formula; symmetry; case; theory; 600 K Seebeck coefficient when doped to 1e+18 carriers per cubic centimeter [μV K⁻¹]; 600 K Seebeck coefficient when doped to 1e+19 carriers per cubic centimeter [μV K⁻¹]; 600 K Seebeck coefficient when doped to 1e+20 carriers per cubic centimeter [μV K⁻¹]; 600 K Seebeck coefficient when doped to 1e+21 carriers per cubic centimeter [μV K⁻¹]
YCuSnS₃; P2₁/m; free carriers (electrons); HSE06 + SOC; -621; -424; -236; -82